According to r2SCAN meta-GGA, CSi5 [P3m1] has a volume of 16.8 Å³/atom.
According to r²SCAN+D3(BJ), H6O2ICl [R3m] (-3% biaxial strain in the (0001) plane) has an energy relative to the unstrained cell of 2.298 meV/atom and a mean in-plane stress, positive in tension of -0.855 GPa.